Simulation summary

- H/Si(100)-(2×1) with H-Si-Si-H dimers, etch step F2(g) → F (on a further Si and a further Si) + F (on the site's neighbour Si), with the surface's Si-Si parted (the first reaction of F2 near the Si-Si dimer bond of (*Si)2(*SiH)SiH; biaxially strained by -2%), 1.14 nm² cell: r²SCAN+rVV10 (remark: its k-points omit Γ, so the gap may be too wide) theoretical thin-slab bandgap (before the etch step, surface states included) 1.65 eV, theoretical energy gap E_g of the thin slab with its surface states after reaction, before product desorption 1.10 eV
- O diffusion along the coincidence interface of Ir(111) with bcc Ta(110), matched at 6:5 surface cells, rotated by 19.5°, Ta strained by 0.8% and -1.3%: r²SCAN (remark: this method missed its lab check; an idealized interface; the defect probably lies lower away from the interface) relative energy of interstitial O, referenced to the most stable O state there 0.00 eV
- tetragonal NbAl₃ (space group I4/mmm): r²SCAN average Bader atomic charge, Nb -0.58 e, average Bader atomic charge, Al 0.19 e
- hexagonal Ru (space group P6₃/mmc), pair of substitutional copper (replacing ruthenium) and interstitial hydrogen atoms, 96-site supercell, 4.27 Å apart, sharing 1 host neighbour, H beside 6 Ru: RPBE on rescaled r²SCAN geometries (remark: not checked against measurements) binding energy (positive for attraction) -0.006 eV
- W(C6H6)2 adsorbed on W(110): optB88-vdW//rev-vdW-DF2 (remark: the same calculation in rev-vdW-DF2 missed its lab check on binding energies) harmonic free energy of adsorption at 10 Pa and 300 °C -0.30 eV, harmonic free energy of adsorption at 10 Pa and 400 °C -0.05 eV
- a-Ir₃₅Ta₆₅, melt-quenched: PBEsol (remark: not fully relaxed; a learned potential made the glass) g(E_F) 0.76 states/(eV atom)
- gas-phase protolysis MoH2(EtCp)2 + HCl → MoH2(EtCp)Cl + EtCpH, EtCpH: 1-ethylcyclopentadiene: PBE0-D3(BJ)//ωB97X-D3(BJ) (remark: the same calculation in ωB97M-V missed its lab check on transition metals' reaction enthalpies) molar reaction enthalpy Δ_rH at T = 298 K 127.0 kJ mol⁻¹
- association complex formed by TaH(CH₃O)₄ and AlH₃ in the gas phase before they exchange ligands to yield TaH₂(CH₃O)₃ and AlH₂(CH₃O), singlet: ωB97X-D3(BJ) relative entropy at 298 K and 1 bar (vs. separated reactants) -157.7 J/(mol K), length of the additional Ta-Al bond between the two reactants 2.85 Å, Mayer bond order of the extra tantalum–aluminum bond connecting the two reactant fragments 0.37, length of the additional H-Al bond between the two reactants 1.68 Å, Mayer bond order of the extra hydrogen–aluminum bond connecting the two reactant fragments 0.56, Σq_Hirshfeld (atoms of reactant 1) 0.13 e